Simulation summary

RP Ba2TiO4, stress-free, space group Cmcm, the ideal Ruddlesden-Popper cell's axes a ≤ b, single domain at 0 K and fixed strain by r2SCAN+rVV10 with PBEsol's Born charges and ε∞ (remark: this method missed its lab check; functionals disagree over twofold along one direction; functionals give different space groups) => smallest principal value of the zero-frequency dielectric tensor 19.7, intermediate principal static dielectric constant 75.1, largest principal static dielectric constant 122
rutile TiO2 with 2 Al_Ti and 1 V_O per 16-f.u. cell, lowest arrangement found, (110) film strained 50% of the way to the lattice of MoO2, space group Cm, the ideal rutile cell's axes a ≤ b, single domain at 0 K and fixed strain by PBEsol (remark: the same calculation in r2SCAN+rVV10 missed its lab check; the rutile cell can't hold a distortion that may lower it; for one orientation of the dopants; the cell is polar, so this may be a frozen ferroelectric's response; undoped rutile TiO2 comes out much too soft) => smallest principal value of the zero-frequency dielectric tensor 73.2, intermediate principal static dielectric constant 164, largest principal static dielectric constant 196
a (100) superlattice of rutile TiO2 and GeO2, 3 and 1 cation planes in turn, stress-free, space group P2/m, the ideal rutile cell's axes, single domain at 0 K and fixed strain by PBEsol (remark: the same calculation in r2SCAN+rVV10 missed its lab check; undoped rutile TiO2 comes out much too soft) => smallest principal value of the zero-frequency dielectric tensor 48.6, intermediate principal static dielectric constant 79.7, largest principal static dielectric constant 407
rutile TiO2 with 1 Ge for Ti in 8 formula units, (110) film clamped to the lattice of IrO2, space group Cm, the ideal rutile cell's axes a ≤ b, single domain at 0 K and fixed strain by r2SCAN+rVV10 with PBEsol's Born charges and ε∞ (remark: this method missed its lab check; for one orientation of the dopants; the cell is polar, so this may be a frozen ferroelectric's response; undoped rutile TiO2 comes out much too soft) => smallest principal value of the zero-frequency dielectric tensor 125, intermediate principal static dielectric constant 135, largest principal static dielectric constant 178
SrTiO3 (perovskite), (110) film clamped to the lattice of SrIrO3, space group Cc, pseudocubic axes a ≤ b, single domain at 0 K and fixed strain by PBEsol (remark: the same calculation in r2SCAN+rVV10 missed its lab check; a very soft mode makes the permittivity uncertain normal to the film; the cell is polar, so this may be a frozen ferroelectric's response; omits the quantum motion that keeps real SrTiO3 non-polar) => smallest principal value of the zero-frequency dielectric tensor 80.8, intermediate principal static dielectric constant 251, largest principal static dielectric constant 357
superlattice built from repeated rutile TiO2/SiO2 (001) bilayers, 7 and 1 cation planes in turn, stress-free, space group C2/m, the ideal rutile cell's axes a ≤ b, single domain at 0 K and fixed strain by PBEsol (remark: the same calculation in r2SCAN+rVV10 missed its lab check; undoped rutile TiO2 comes out much too soft) => smallest principal value of the zero-frequency dielectric tensor 88.9, intermediate principal static dielectric constant 126, largest principal static dielectric constant 167
perovskite BaTiO3 supercell of 8 formula units with 2 Ti replaced by Y and 1 O removed, lowest arrangement found, stress-free, space group P1, pseudocubic axes a ≤ b ≤ c, single domain at 0 K and fixed strain by LDA (remark: the same calculation in r2SCAN+rVV10 missed its lab check) => smallest principal value of the zero-frequency dielectric tensor 24.7, intermediate principal static dielectric constant 29.6, largest principal static dielectric constant 31.7
perovskite-type SrTiO3 with 2 Nd and 1 vacancy, both on the Sr sublattice, per 4 formula units, lowest arrangement found, stress-free, space group Cm, pseudocubic axes a ≤ b ≤ c, single domain at 0 K and fixed strain by r2SCAN+rVV10 with PBEsol's Born charges and ε∞ (remark: this method missed its lab check; a very soft mode makes the permittivity uncertain along one axis; functionals disagree over twofold along one direction; the cell is polar, so this may be a frozen ferroelectric's response; omits the quantum motion that keeps real SrTiO3 non-polar) => smallest principal value of the zero-frequency dielectric tensor 95.6, intermediate principal static dielectric constant 132, largest principal static dielectric constant 328
rutile TiO2 with 1 Ti replaced by Sn in a supercell of 8 formula units, (110) film clamped to the lattice of IrO2, space group P1, the ideal rutile cell's axes a ≤ b, single domain at 0 K and fixed strain by PBEsol (remark: the same calculation in r2SCAN+rVV10 missed its lab check; the cell is polar, so this may be a frozen ferroelectric's response; undoped rutile TiO2 comes out much too soft) => smallest principal value of the zero-frequency dielectric tensor 92.3, intermediate principal static dielectric constant 155, largest principal static dielectric constant 370
BaCeO3 (perovskite), stress-free, space group Pnma, pseudocubic axes a ≤ b ≤ c, single domain at 0 K and fixed strain by PBEsol => smallest principal value of the zero-frequency dielectric tensor 26.2, intermediate principal static dielectric constant 28.5, largest principal static dielectric constant 28.7
rock-salt MgO with 2 Be for Mg in 16 formula units, one quasi-random cell, (111) film at +1% biaxial strain, space group P1, pseudocubic axes a ≤ b ≤ c, single domain at 0 K and fixed strain by LDA (remark: the same calculation in r2SCAN+rVV10 missed its lab check; r2SCAN+rVV10 misses the rise in permittivity seen in real (Be,Mg)O films) => smallest principal value of the zero-frequency dielectric tensor 9.44, intermediate principal static dielectric constant 10.1, largest principal static dielectric constant 10.6
perovskite SrTiO3 with 3 Sr replaced by Ba in a supercell of 4 formula units, lowest arrangement found, (110) film at +2% biaxial strain, space group Pm, pseudocubic axes a ≤ b, single domain at 0 K and fixed strain by PBEsol (remark: the same calculation in r2SCAN+rVV10 missed its lab check; for one orientation of the dopants; the cell is polar, so this may be a frozen ferroelectric's response; omits the quantum motion that keeps real SrTiO3 non-polar) => smallest principal value of the zero-frequency dielectric tensor 28.1, intermediate principal static dielectric constant 59.1, largest principal static dielectric constant 61.8
anatase cell of 16 TiO2 units in which aluminum replaces 4 of the titanium atoms and 2 oxygen atoms are missing, lowest arrangement found, stress-free, space group P-1, the ideal anatase cell's axes a ≤ b, single domain at 0 K and fixed strain by LDA (remark: the same calculation in r2SCAN+rVV10 missed its lab check; a lower form of the anatase cell exists) => smallest principal value of the zero-frequency dielectric tensor 14.7, intermediate principal static dielectric constant 17.2, largest principal static dielectric constant 22.3
Hf-doped anatase TiO2 (1 Hf replacing Ti per 8 f.u.), (001) film at +2% biaxial strain, space group P2, the ideal anatase cell's axes a ≤ b, single domain at 0 K and fixed strain by LDA (remark: the same calculation in r2SCAN+rVV10 missed its lab check; the cell is polar, so this may be a frozen ferroelectric's response) => smallest principal value of the zero-frequency dielectric tensor 26.3, intermediate principal static dielectric constant 88.5, largest principal static dielectric constant 98.9
rutile TiO2 with 2 Al_Ti and 1 V_O per 16-f.u. cell, lowest arrangement found, (101) film at +2% biaxial strain, space group P1, the ideal rutile cell's axes, single domain at 0 K and fixed strain by LDA (remark: the same calculation in r2SCAN+rVV10 missed its lab check; the rutile cell can't hold a distortion that may lower it; for one orientation of the dopants; the cell is polar, so this may be a frozen ferroelectric's response; undoped rutile TiO2 comes out much too soft) => smallest principal value of the zero-frequency dielectric tensor 73.3, intermediate principal static dielectric constant 115, largest principal static dielectric constant 217
rutile TiO2 with 2 Al_Ti and 1 V_O per 16-f.u. cell, lowest arrangement found, (110) film clamped to the lattice of IrO2, space group Cm, the ideal rutile cell's axes a ≤ b, single domain at 0 K and fixed strain by PBEsol (remark: the same calculation in r2SCAN+rVV10 missed its lab check; the rutile cell can't hold a distortion that may lower it; for one orientation of the dopants; the cell is polar, so this may be a frozen ferroelectric's response; undoped rutile TiO2 comes out much too soft) => smallest principal value of the zero-frequency dielectric tensor 46.7, intermediate principal static dielectric constant 70.3, largest principal static dielectric constant 74.4